DFT results

We ran LDA on polar orthorhombic (Pca21) HfO2 with Y on 3.12% of the cation sites, Sc on 3.12% of the cation sites and compensating vacancies on 1.56% of the O sites (stress-free, one quasi-random Hf30YScO63 cell) (remark: not checked against measurements) and found that its mean high-frequency relative permittivity is 5.10.
When interstitial O in amorphous InGaZnO4 (cooled at 3 K/ps) (at a site where it rests at charge 0 as a peroxide ion, with O bonded to Zn at 2.05 Å, In at 2.24 Å, In at 2.26 Å, and O bonded to In at 2.13 Å, In at 2.17 Å) is calculated with HISS (remark: a learned potential made the glass; not checked against measurements, and a related check on crystals missed; a single hole may be bound too weakly; one site in one model; includes a lasting rearrangement of the glass), the charge-state transition level (-/0) under the CBM is 0.74 eV, the charge-state transition level (2-/-) under the CBM is 2.00 eV, the charge-state transition level (-/0) referenced to the VBM is 2.85 eV and the charge-state transition level (2-/-) referenced to the VBM is 1.60 eV.
We ran transition-state theory on rev-vdW-DF2//r²SCAN+rVV10 on the reaction Ru(tmm)(CO)3 → Ru(tmm)(CO)2* + CO (Ru(tmm)(CO)3 = tricarbonyl(trimethylenemethane)ruthenium) at a full inhibitor layer of 1,3-dimethylimidazol-2-ylidene (bound by IMe + H* → C5H9N2*; 0.7 per nm²) on SiOCH, modeled as methylated amorphous SiO₂ with 2.8 Si-CH₃ and 1.4 OH per nm² (A = 1.45 nm², P = 10 Pa) (remark: not checked against measurements; an unconfirmed saddle; one patch of a glass that a learned potential made; the slab may have a lower form; with estimated vibrations) and found that its log₁₀ of the net reaction rate per surface site (s⁻¹) at 150 °C, side reactions ignored is -15.3, its log₁₀ of the net reaction rate per surface site (s⁻¹) at 250 °C, side reactions ignored is -12.5 and its log₁₀ of the net reaction rate per surface site (s⁻¹) at 350 °C, side reactions ignored is -10.5.
When gaseous WF3 (name: tungsten trifluoride) is calculated with ωB97M-V without VV10//ωB97X-D3(BJ) (remark: a ground state's spin is unsure), the permanent electric dipole moment is 0.00 D.
When tetragonal (P42/nmc) Hf₀.₅Zr₀.₅O₂:Ga with Ga at a cation-site fraction of 12.5% and compensating V_O at an O-site fraction of 3.12% (0% biaxial strain relative to the polar phase's (111) plane, lowest-energy orientation for this phase, one Hf₁₄Zr₁₄Ga₄O₆₂ SQS cell) is calculated with r2SCAN (remark: not checked against measurements; the tetragonal cell is distorted, and is tetragonal only on average), the computed band-gap energy (counting any defect levels) is 4.31 eV.
When C₂H₆ adsorbed on the Cu(111) surface is calculated with rev-vdW-DF2, the change in zero-point energy upon adsorption is 0 eV, the Bader charge on the adsorbate (net) is -0.03 e, the work function change upon adsorption at one adsorbate per 0.9 nm² is -0.20 eV and the ω_max of the adsorbate (harmonic) is 3009 cm^-1.
When an isolated pair of neutral Y and Sn atoms (lowest electronic state found, relative to the separate atoms) is calculated with scalar-relativistic PBE0 (remark: not checked against measurements), the interaction energy at a separation of 0.7 Å is 977.4 eV, the interaction energy at a separation of 0.8 Å is 585.6 eV, the interaction energy at a separation of 0.9 Å is 361.7 eV, the interaction energy at a separation of 1 Å is 232.9 eV, the interaction energy at a separation of 1.1 Å is 155.0 eV and the interaction energy at a separation of 1.2 Å is 105.1 eV.
We ran PBE0-D3(BJ)/SMD//B3LYP-D4 on the reaction Si(OH)₃-OSn(OH)₃ + HF₂⁻ (aqueous Si–O cleavage, Sn silicate cluster model) (3 extra explicit H2O, [etchant] = 1 M, associative pathway) (remark: this method missed its lab check; includes the metal's uptake of water; the metal may hold too few waters; forms with a further bridge, which can be much lower, were left out) and found that its complexation free energy at 25 °C (reactant complex minus separated reactants) is -39.6 kJ mol⁻¹, its relative Gibbs energy of TS1 (Si-F formation, 25 °C, separated reactants taken as zero) is 10.4 kJ mol⁻¹, its Gibbs energy change from the separated reactants to the first intermediate (adduct) at 25 °C is -4.6 kJ mol⁻¹, its Gibbs energy ΔG of the 2nd intermediate (addition complex) relative to the infinitely separated reactants at 25 °C is -7.9 kJ mol⁻¹, its ΔG‡ of TS3 (step with 3 H transfers) with respect to the separated reactants at 25 °C is 6.6 kJ mol⁻¹ and its Gibbs energy of the third reaction intermediate (adduct) minus the summed Gibbs energies of the individual reactants at 25 °C is -24.4 kJ mol⁻¹.
We ran ωB97X-D3(BJ) on gaseous Fe(CO)3(OH2)⁺ (quartet, cation of: aquatricarbonyliron) (remark: a ground state's spin is unsure) and found that its net atomic charge of iron in the Hirshfeld scheme is 0.22 e, its lowest net charge of one carbonyl ligand from Hirshfeld population analysis is 0.16 e, its highest Hirshfeld charge on any carbonyl ligand is 0.17 e, its Hirshfeld charge on the aqua ligand is 0.29 e, its Fe Hirshfeld spin population is 2.80 and its lowest Hirshfeld spin population among the carbonyl ligands is 0.04.
When nitrogen as an impurity at the asymmetrical 70° (10 6̄ 4̄ 1)//(8 6̄ 2̄ 9̄) boundary in h.c.p. ruthenium (minimum-energy arrangement found, solute density 7.94 atoms nm⁻²) is calculated with RPBE (remark: not checked against measurements; the solute changed the boundary's structure; a lower structure may exist), the mean segregation energy per solute atom from the most favorable site in bulk Ru, negative if bound is -1.69 eV.
We ran HISS on the N dopant at the O site of amorphous In-Zn-O with cation ratio In:Zn = 2:1 (on a threefold O site with In neighbors at 2.04, 2.05 and 2.11 Å in the pristine host, Fermi energy at the conduction band edge, with respect to ½N₂ and ½O₂) (remark: a learned potential made the glass; not checked against measurements, and a related check on crystals missed; one site in one model; includes a lasting rearrangement of the glass) and found that its E_f (q = +1) is 6.39 eV.
We ran PBE0-D3(BJ)//ωB97X-D3(BJ) on the gas-phase dissociative ionization e⁻ + SbHMe2 → SbMe2 + H⁺ + 2 e⁻ (remark: not checked against measurements) and found that its reaction threshold energy from thermochemistry at 0 K is 16.35 eV.
We ran ωB97M-V//ωB97X-D3(BJ) on the gas-phase dissociative electron attachment e⁻ + SiCl3(acac) → SiCl2(acac) + Cl⁻ (acac: acetylacetonato) (remark: not checked against measurements) and found that its reaction threshold energy from thermochemistry at 0 K is -0.65 eV.
We ran ωB97X-D3(BJ) on the reaction Ti(N(CH₃)₂)4(g) + SiH₄(g) → Ti(N(CH₃)₂)3(SiH₃)(g) + HN(CH₃)₂(g) and found that its length of the new titanium–silicon bond in the first reaction product is 2.58 Å, its Mayer's bond order for the new titanium-silicon bond in the first-listed product is 0.87, its Hirshfeld charge of Ti in the first product is 0.40 e, its r_H–N (new bond in product 2) is 1.01 Å and its MBO(H–N) for the new bond in the second product is 0.98.
We ran ωB97M-V//ωB97X-D3(BJ) on the gas-phase dissociation SnCl3(acac)⁺ → SnCl2(acac)⁺ + Cl (acac: acetylacetonato) (remark: not checked against measurements) and found that its ΔE_diss(0 K) is 1.17 eV.
When Ti_Hf in ferroelectric orthorhombic hafnium oxide (total magnetic moment 0 μB for q = 0 and 1 μB for q = -1) is calculated with r2SCAN (remark: such values missed their lab check), the spectral width of the emission at T = 0 K (e⁻ capture, initial q = 0) is 0.53 eV and the full width at half maximum of the emission band at 0 K for hole capture at charge -1 is 0.52 eV.
When the MgO(100)-supported Ag_5 cluster (bare support) (unreacted with the surface) is calculated with PBEsol (remark: the same calculation in r2SCAN+rVV10 missed its lab check), the energy of the heaped or upright form less the flat-lying form is -0.07 eV.
We ran rev-vdW-DF2//r²SCAN+rVV10 on the SiH₄/monoclinic ZrO₂(1̄11) adsorption system, bare surface (molecular adsorption, coverage 0.75 nm⁻²) (remark: not checked against measurements; at best metastable, as a reacted form is lower in r2SCAN+rVV10) and found that its adsorption energy E_ads (negative = exothermic) is -0.44 eV.
We ran HSE06 on r²SCAN+rVV10 geometries on 2H-WS₂ (P63/mmc) substitutionally doped with tantalum to 7.7×10²⁰ cm⁻³ (4.17% of the tungsten sites) (layered bulk, periodic dopants (q = 0), undoped r2SCAN+rVV10 cell, w/o SOC) (remark: not checked against measurements) and found that its p/NA is 1 and its computed EC − EV of the undoped host is 1.576 eV.
We ran scalar-relativistic r²SCAN on a pair of neutral F and Mg atoms in vacuum (for the lowest state found, signed by the polarity of the magnesium end) and found that its μ at 0.9 Å separation is -1.62 D, its μ at 1 Å separation is 0.48 D, its μ at 1.1 Å separation is 0.91 D, its μ at 1.2 Å separation is 1.15 D, its μ at 1.3 Å separation is 1.43 D and its μ at 1.4 Å separation is 1.74 D.
We ran r²SCAN+rVV10 on (001)-oriented polar orthorhombic ZrO₂ (space group Pca2_1) between short-circuited (111)-oriented iridium electrodes (monodomain ferroelectric 8 cation layers thick, fcc Ir strained to be commensurate with it, sharp interfaces, zero of polarization at cubic fluorite) (remark: not checked against measurements; the electrode is strained by up to 6.2%) and found that its normal component of the zero-field polarization for the geometry of the film's central layers, measured from centrosymmetric cubic fluorite is 53.0 μC/cm2, its D-field in the middle of the film is 52.2 μC/cm2 and its out-of-plane strain at the film center relative to bulk with the same in-plane lattice parameters is -0.2 %.
When the gas-phase dissociative ionization e⁻ + BOCl2 → BOCl⁺ + Cl + 2 e⁻ is calculated with r²SCAN-D4//ωB97X-D3(BJ) (remark: not checked against measurements), the reaction threshold energy from thermochemistry at 0 K is 13.55 eV.
We ran RPBE-D3//r²SCAN+rVV10 on CO adsorbed on bare AlN(10-10) (coverage 1.08 per nm², intact) (remark: not checked against measurements) and found that its adsorption energy E_ads (negative = exothermic) is -0.79 eV.
When C at the Σ9 (221)[1-10] symmetric tilt grain boundary in fcc Rh (1.15 solute atoms per nm²) is calculated with r2SCAN (remark: this method missed its lab check), the min. E_seg, E(most stable segregation site) − E(most stable site in bulk Rh) is -0.65 eV.